First-principles data

* hydroxylated (-111) surface of monoclinic ZrO2, with 4.5 bridging OH groups per nm², reaction RuCpEt(CO)2 → Ru(C5H5)(CO)2* + Et* (RuCpEt(CO)2 = dicarbonyl(cyclopentadienyl)(ethyl)ruthenium), 1.33 nm² supercell: r2SCAN+rVV10 (remark: the saddle covers only part of the step) Ru–O separation at the saddle point for the bond that forms 2.43 Å, C–Zr separation at the saddle point for the bond that forms 2.62 Å, Ru–C separation at the saddle point for the bond that breaks 4.03 Å, lower limit on the imaginary-mode wavenumber at the TS 124 1/cm
* a-TiO2 (4.1 OH/nm²), reaction Ru(chd)(CO)3 → Ru(chd)(CO)2* + CO (Ru(chd)(CO)3 = tricarbonyl(1,3-cyclohexadiene)ruthenium), 1.46 nm² supercell: r2SCAN+rVV10 (remark: one patch of a glass that a learned potential made) Ru–O separation at the saddle point for the bond that forms 2.65 Å, Ru–C separation at the saddle point for the bond that breaks 2.81 Å, lower limit on the imaginary-mode wavenumber at the TS 111 1/cm
* pristine Mo(110), reaction RuO4 → Ru* + O* + O* + O* + O*, 1.12 nm² supercell: r2SCAN+rVV10 Ru–O separation at the saddle point for the bond that breaks 1.93 Å, lower limit on the imaginary-mode wavenumber at the TS 68 1/cm, ΔE_ZPE of the transition state with respect to the isolated reactants -0.04 eV
* hydroxylated α-cristobalite SiO2(101) with 4.9 single silanols per nm², reaction Ru(chd)(CO)3 → Ru(chd)(CO)2* + CO (neutral ligand's displacement; chd = 1,3-cyclohexadiene), 1.63 nm² surface cell: r2SCAN+rVV10 R(Ru-O) in the transition-state geometry, new bond 2.66 Å, transition-state interatomic distance of the Ru–C bond broken in the reaction 2.72 Å, lower bound on ν‡ (imaginary mode, absolute value) 88 1/cm
* Ru(0001) with a terrace O coverage of 1.0 nm⁻², etch step *Ru + *O → RuO(g) (the Ru is an adatom, and takes O from the terrace), 1.01 nm² surface cell: r2SCAN+rVV10 interatomic Ru-O distance in the activated complex (bond made by the reaction) 2.25 Å, Ru-O distance at the transition state, a bond that the reaction breaks, shorter of two 2.04 Å, Ru–O distance at the saddle point, longer of two bonds broken by the reaction 2.46 Å, lower bound on the imaginary-mode wavenumber of the transition state 211 1/cm
* a-HfO2 (6.7 OH/nm²), reaction RuCpEt(CO)2 → Ru(C5H5)(CO)2* + Et* (RuCpEt(CO)2 = dicarbonyl(cyclopentadienyl)(ethyl)ruthenium), 1.19 nm² supercell: r2SCAN+rVV10 (remark: a structure isn't fully relaxed; one patch of a glass that a learned potential made; the saddle may be that of another motion) Ru–O separation at the saddle point for the bond that forms 2.85 Å, C–Hf separation at the saddle point for the bond that forms 2.41 Å, Ru–C separation at the saddle point for the bond that breaks 3.39 Å, lower limit on the imaginary-mode wavenumber at the TS 81 1/cm